DFT results

Calculations on the (010) surface of Ti2MoC2 (C2/m) with r²SCAN yield a work function of 3.94 eV.